DFT-r2SCAN predicts that GeSi5 (P3m1) has a computed direct band gap of 1.755 eV.